{"formula": "bond-breaking step HCHO* → CH2* + oxygen adatom on molybdenum (110) with a preadsorbed CO density of 12.5 nm⁻²", "case": "slab area 1.12 × 10⁻¹⁴ cm² per cell", "xc": "harmonic transition-state theory on RPBE//rev-vdW-DF2", "log10 of the reverse rate coefficient in s⁻¹ per surface site at 300 °C, for unit coverages of the reacting species": -4.7}
{"formula": "reaction Al(CH3)3* → Al(CH3)2* + CH3* on Al-terminated RuAl(100) precovered with 3.1 (Cp) per nm²", "case": "slab area 1.61 × 10⁻¹⁴ cm² per cell", "xc": "harmonic transition-state theory on RPBE//rev-vdW-DF2", "remark": "an adsorbed state may be short-lived; the barrier may be far too high, as the path may not begin at the reactant's lowest pose", "log10 of the reverse rate coefficient in s⁻¹ per surface site at 300 °C, for unit coverages of the reacting species": -6.3}
{"formula": "SiH2Cl2* → SiH2Cl* + Cl* on Si-terminated CoSi2(111) with 9.0 Cl nm⁻² preadsorbed", "case": "slab area 1.12 × 10⁻¹⁴ cm² per cell", "xc": "harmonic transition-state theory on RPBE//rev-vdW-DF2", "remark": "the surface itself rearranges; the layer rearranges into a higher form than its reference, and a lower one may exist; the barrier may be too high, as the path starts above the reactants' lowest state; may include a further rebuilding of the surface", "log10 of the reverse rate coefficient in s⁻¹ per surface site at 300 °C, for unit coverages of the reacting species": -4.7}
{"formula": "dissociation of adsorbed SiH3Cl into adsorbed SiH2Cl and H on CH2CHCH2-precovered Co/Si-terminated CoSi(100) (3.4 CH2CHCH2/nm²)", "case": "slab area 1.17 × 10⁻¹⁴ cm² per cell", "xc": "harmonic transition-state theory on RPBE//rev-vdW-DF2", "remark": "the layer rearranges into a higher form than its reference, and a lower one may exist", "log10 of the reverse rate coefficient in s⁻¹ per surface site at 300 °C, for unit coverages of the reacting species": 8.0, "log10 of the reactive sticking coefficient at 300 °C, neglecting site blocking by the layer": -10.0}
{"formula": "the reaction AlH(CH3)2* → AlH(CH3)* + CH3* on Al-terminated Al3Ti(110) precovered with 15.0 F per nm²", "case": "1.4 nm² cell", "xc": "harmonic transition-state theory on r²SCAN+rVV10//rev-vdW-DF2", "remark": "the same calculation in rev-vdW-DF2 missed its lab check on clean surfaces' barriers; the surface itself rearranges; the layer rearranges into a lower form than its reference; the layer has a lower arrangement that the search missed; the barrier may be too high, as the path starts above the reactants' lowest state; the saddle has no imaginary mode on a rigid slab; the layer rearranges into a higher form than its reference, and a lower one may exist; may include a further rebuilding of the surface; the saddle is mainly another motion than the bond's breaking", "log10 of the reverse rate coefficient in s⁻¹ per surface site at 300 °C, for unit coverages of the reacting species": -14.1}
{"formula": "H2* → 2 H* on the (112) facet of tetragonal WSi2, Si-terminated and precovered with 9.6 Cl per nm²", "case": "slab area 1.24 × 10⁻¹⁴ cm² per cell", "xc": "harmonic transition-state theory on r²SCAN+rVV10//rev-vdW-DF2", "remark": "the same calculation in rev-vdW-DF2 missed its lab check on clean surfaces' barriers; the surface itself rearranges; the layer rearranges into a lower form than its reference; the barrier may be far too high, as the path may not begin at the reactant's lowest pose; the saddle has no imaginary mode on a rigid slab; counts from the reactant's rearranged layer; the search may have missed a lower arrangement of the layer; may include a further rebuilding of the surface; DFT didn't follow the whole path", "log10 of the reverse rate coefficient in s⁻¹ per surface site at 300 °C, for unit coverages of the reacting species": 5.5}
{"formula": "H atom transfer from adsorbed CF2CCHC(CF2)OH to the Al-terminated θ-CuAl2(001) surface, leaving CF2CCHC(CF2)O*", "xc": "harmonic transition-state theory on r²SCAN+rVV10//rev-vdW-DF2", "remark": "the same calculation in rev-vdW-DF2 missed its lab check on barriers; the surface itself rearranges", "log10 of the reverse rate coefficient in s⁻¹ per surface site at 300 °C, for unit coverages of the reacting species": -0.2}
{"formula": "reaction SiH2I2* → SiH2I* + I* on Si-terminated MnP-type RhSi(011) (axes b < a < c) precovered with 4.4 PF3 per nm²", "case": "slab area 1.58 × 10⁻¹⁴ cm² per cell", "xc": "harmonic transition-state theory on RPBE//rev-vdW-DF2", "log10 of the reverse rate coefficient in s⁻¹ per surface site at 300 °C, for unit coverages of the reacting species": 0.3, "log10 of the reactive sticking coefficient at 300 °C, neglecting site blocking by the layer": -27.9}
{"formula": "CoCl2* → CoCl* + Cl* on Al-precovered Al/Co-terminated CoAl(110) (14.3 Al/nm²)", "case": "slab area 0.91 × 10⁻¹⁴ cm² per cell", "xc": "harmonic transition-state theory on RPBE//rev-vdW-DF2", "remark": "the surface itself rearranges; an adsorbed state may be short-lived", "log10 of the reverse rate coefficient in s⁻¹ per surface site at 300 °C, for unit coverages of the reacting species": 8.8}
{"formula": "the reaction CH3CH2I* → CH2CH2I* + H* on Ir(111) precovered with 7.8 Cl per nm²", "case": "1.03 nm² cell", "xc": "harmonic transition-state theory on RPBE//rev-vdW-DF2", "remark": "the barrier may be too high, as the path starts above the reactants' lowest state; the layer rearranges into a higher form than its reference, and a lower one may exist; the search may have missed a lower arrangement of the layer", "log10 of the reverse rate coefficient in s⁻¹ per surface site at 300 °C, for unit coverages of the reacting species": 12.3, "log10 of the reactive sticking coefficient at 300 °C, neglecting site blocking by the layer": -22.7}
{"formula": "dissociation of adsorbed SiH2Cl2 into adsorbed SiH2Cl and adsorbed Cl on the Si-terminated (011) surface of PtSi (b < a < c setting) precovered with 5.1 F per nm²", "case": "slab area 1.58 × 10⁻¹⁴ cm² per cell", "xc": "harmonic transition-state theory on r²SCAN+rVV10//rev-vdW-DF2", "remark": "the same calculation in rev-vdW-DF2 missed its lab check on clean surfaces' barriers; the surface itself rearranges; the layer rearranges into a higher form than its reference, and a lower one may exist", "log10 of the reverse rate coefficient in s⁻¹ per surface site at 300 °C, for unit coverages of the reacting species": 4.4}
{"formula": "the reaction Ru(C2H5)Cp(CO)2* + O* → Ru(C2H4)Cp(CO)2* + OH* on Ru(10-11)", "xc": "harmonic transition-state theory on r²SCAN+rVV10//rev-vdW-DF2", "remark": "the same calculation in rev-vdW-DF2 missed its lab check on barriers; a ligand is bound by another atom than usual; an adsorbate's ring lies on the surface, and has nearly left its metal; the barrier may be far too high, as the path may not begin at the reactant's lowest pose; only an estimate, as no saddle converged; further bonds break past the saddle", "log10 of the reverse rate coefficient in s⁻¹ per surface site at 300 °C, for unit coverages of the reacting species": -8.4}
{"formula": "MoP(PF3)4* dissociation to MoP(PF3)3* + PF3* on β-Mo2N(001) (Mo/N termination)", "xc": "harmonic transition-state theory on optB88-vdW//rev-vdW-DF2", "remark": "the same calculation in rev-vdW-DF2 missed its lab check on barriers; the barrier may be too low, as DFT didn't follow the whole path; an earlier saddle may be higher", "log10 of the reverse rate coefficient in s⁻¹ per surface site at 300 °C, for unit coverages of the reacting species": 1.7}
{"formula": "fragmentation of surface-bound SiI3CH3 into surface-bound CH3 and SiI3 on the Si-terminated (021) plane of C49-type TiSi2 (a shortest, b longest)", "xc": "harmonic transition-state theory on rev-vdW-DF2", "remark": "this method missed its lab check on barriers; the surface itself rearranges; an adsorbate has partly split; a lower path, on which other bonds change too, may exist; only an estimate, as no saddle converged", "log10 of the reverse rate coefficient in s⁻¹ per surface site at 300 °C, for unit coverages of the reacting species": -2.5}
{"formula": "reaction Ta((CH3)3CN)(N(CH3)2)3(NH2)* → Ta((CH3)3CN)(N(CH3)2)2(NH2)* + N(CH3)2* on N-terminated ε-TaN(10-11)", "xc": "harmonic transition-state theory on rev-vdW-DF2", "remark": "this method missed its lab check on barriers", "log10 of the reverse rate coefficient in s⁻¹ per surface site at 300 °C, for unit coverages of the reacting species": -10.7}
{"formula": "dissociation of adsorbed Rh(CO)2 into adsorbed Rh(CO) and CO on the Al/Rh-terminated RhAl(110) surface bearing 5.9 Al(CH3) per nm²", "case": "slab area 1.01 × 10⁻¹⁴ cm² per cell", "xc": "harmonic transition-state theory on r²SCAN+rVV10//rev-vdW-DF2", "remark": "the same calculation in rev-vdW-DF2 missed its lab check on clean surfaces' barriers; the layer rearranges into a higher form than its reference, and a lower one may exist; the saddle has no imaginary mode on a rigid slab", "log10 of the reverse rate coefficient in s⁻¹ per surface site at 300 °C, for unit coverages of the reacting species": 2.2}
{"formula": "*Zn(C2H5)2Cl → *Zn(C2H5)2 + *Cl over W(110)", "xc": "harmonic transition-state theory on RPBE//rev-vdW-DF2", "remark": "no saddle, as the path falls straight to the products", "log10 of the reverse rate coefficient in s⁻¹ per surface site at 300 °C, for unit coverages of the reacting species": 3.1}
{"formula": "the reaction RhCp(CO)2* + O* → RhCp(CO)* + CO2* on Rh(111)", "xc": "harmonic transition-state theory on r²SCAN+rVV10//rev-vdW-DF2", "remark": "the same calculation in rev-vdW-DF2 missed its lab check on barriers; an adsorbate's ring lies on the surface, and has nearly left its metal; a lower path, on which other bonds change too, may exist; the slab's lower magnetic state isn't used", "log10 of the reverse rate coefficient in s⁻¹ per surface site at 300 °C, for unit coverages of the reacting species": 2.1}
{"formula": "SiH3Cl* → SiH2Cl* + H* on the Si-terminated TaSi2(10-12) surface with 7.9 CH3/nm² preadsorbed", "case": "slab area 1.53 × 10⁻¹⁴ cm² per cell", "xc": "harmonic transition-state theory on optB88-vdW//rev-vdW-DF2", "remark": "the same calculation in rev-vdW-DF2 missed its lab check on clean surfaces' barriers; the surface itself rearranges; the layer has a lower arrangement that the search missed", "log10 of the reverse rate coefficient in s⁻¹ per surface site at 300 °C, for unit coverages of the reacting species": 2.8}
{"formula": "SiH3Cl* dissociation into SiH2Cl* and H* on the Si-terminated (112) surface of tetragonal MoSi2 with 16.9 preadsorbed F atoms per nm²", "case": "slab area 1.24 × 10⁻¹⁴ cm² per cell", "xc": "harmonic transition-state theory on r²SCAN+rVV10//rev-vdW-DF2", "remark": "the same calculation in rev-vdW-DF2 missed its lab check on clean surfaces' barriers; the surface itself rearranges; the layer rearranges into a higher form than its reference, and a lower one may exist; the layer has a lower arrangement that the search missed; may include a further rebuilding of the surface", "log10 of the reverse rate coefficient in s⁻¹ per surface site at 300 °C, for unit coverages of the reacting species": 6.6}
{"formula": "adsorbed SiH2I2 → adsorbed SiH2I + adsorbed I on Ni/Si-terminated NiSi(111) bearing 1.9 acac ligands per nm²", "case": "1.54 nm² cell, acac: acetylacetonate", "xc": "harmonic transition-state theory on RPBE//rev-vdW-DF2", "remark": "no saddle was found on the path", "log10 of the reverse rate coefficient in s⁻¹ per surface site at 300 °C, for unit coverages of the reacting species": 1.9}
{"formula": "Al(acac)(CH3)2 → Al(acac)(CH3) + CH3, all adsorbed on Ni(111)", "case": "acac: acetylacetonate", "xc": "harmonic transition-state theory on r²SCAN+rVV10//rev-vdW-DF2", "remark": "the same calculation in rev-vdW-DF2 missed its lab check on barriers; DFT didn't follow the whole path", "log10 of the reverse rate coefficient in s⁻¹ per surface site at 300 °C, for unit coverages of the reacting species": 5.3, "log10 of the reactive sticking coefficient at 300 °C": 0.0}
{"formula": "EtCp ligand dissociation, Al(CH3CH(CH2)CH3)2(EtCp)* → Al(CH3CH(CH2)CH3)2* + (EtCp)*, on the Al-terminated NiAl(100) surface", "xc": "harmonic transition-state theory on optB88-vdW//rev-vdW-DF2", "remark": "the same calculation in rev-vdW-DF2 missed its lab check on barriers; the path may not begin at the reactant's pose; further bonds break past the saddle", "log10 of the reverse rate coefficient in s⁻¹ per surface site at 300 °C, for unit coverages of the reacting species": -0.9, "log10 of the reactive sticking coefficient at 300 °C": 0.0}
{"formula": "SiH3CH3* dissociation into SiH2CH3* and H* on Si-terminated NbSi2(10-12) with 5.2 preadsorbed I atoms per nm²", "case": "slab area 1.53 × 10⁻¹⁴ cm² per cell", "xc": "harmonic transition-state theory on rev-vdW-DF2", "remark": "this method missed its lab check on clean surfaces' barriers; the layer rearranges into a higher form than its reference, and a lower one may exist; the surface itself rearranges", "log10 of the reverse rate coefficient in s⁻¹ per surface site at 300 °C, for unit coverages of the reacting species": 8.7}
{"formula": "*AlHCl2 → *AlHCl + *Cl over Co(0001)", "xc": "harmonic transition-state theory on RPBE//rev-vdW-DF2", "remark": "the saddle has no imaginary mode on a rigid slab", "log10 of the reverse rate coefficient in s⁻¹ per surface site at 300 °C, for unit coverages of the reacting species": 10.9, "log10 of the reactive sticking coefficient at 300 °C": -0.2}
{"formula": "the reaction SiH2I2* → SiHI2* + H* on Ni-terminated δ-Ni2Si(100) (axes b < a < c) precovered with 2.9 PF3 per nm²", "case": "1.05 nm² cell", "xc": "harmonic transition-state theory on optB88-vdW//rev-vdW-DF2", "remark": "the same calculation in rev-vdW-DF2 missed its lab check on clean surfaces' barriers; the layer rearranges into a higher form than its reference, and a lower one may exist", "log10 of the reverse rate coefficient in s⁻¹ per surface site at 300 °C, for unit coverages of the reacting species": 10.4, "log10 of the reactive sticking coefficient at 300 °C, neglecting site blocking by the layer": 0.0}
{"formula": "reaction HfCp2NCl* → HfCp2N* + Cl* on Hf/N-terminated HfN(100)", "xc": "harmonic transition-state theory on RPBE//rev-vdW-DF2", "remark": "an adsorbate's ring lies on the surface, and has nearly left its metal", "log10 of the reverse rate coefficient in s⁻¹ per surface site at 300 °C, for unit coverages of the reacting species": 6.3}
{"formula": "the reaction SiF2I2* → SiFI2* + F* on Si-terminated HfSi(210) (axes b < c < a)", "xc": "harmonic transition-state theory on optB88-vdW//rev-vdW-DF2", "remark": "the same calculation in rev-vdW-DF2 missed its lab check on barriers; it probably has a faster way to split", "log10 of the reverse rate coefficient in s⁻¹ per surface site at 300 °C, for unit coverages of the reacting species": -1.6, "log10 of the reactive sticking coefficient at 300 °C": 0.0}
{"formula": "the reaction Si2H6* → 2 SiH3* on Ru/Si-terminated CsCl-type RuSi(110) precovered with 3.1 PF3 per nm²", "case": "0.97 nm² cell", "xc": "harmonic transition-state theory on rev-vdW-DF2", "remark": "this method missed its lab check on clean surfaces' barriers; the barrier may be too low, as DFT didn't follow the whole path", "log10 of the reverse rate coefficient in s⁻¹ per surface site at 300 °C, for unit coverages of the reacting species": 1.0, "log10 of the reactive sticking coefficient at 300 °C, neglecting site blocking by the layer": 0.0}